First-principles data

| crystal | symmetry | lab value | theory | remark | hole effective mass (harmonic mean over directions) [mₑ] |
|---|---|---|---|---|---|
| open-framework Si (Si24) | - | Si (Fd-3m): hole mass = 0.55 m_e (averaged mass) | r2SCAN | - | 0.297 |
| Lu3ScO6 | R-3 | - | r2SCAN | - | 1.601 |
| YAgTeSe | P2/m | - | PBEsol | doubtful: the gap is so narrow that the bands may be inverted | 0.156 |
| Hg4MgS7Zn2 | Imm2, No. 44 | - | SG4 | - | 0.182 |